DFT results

AM05 gives Ca2CdC3N6 (C2/m) a V/N of 14.1 A^3/atom.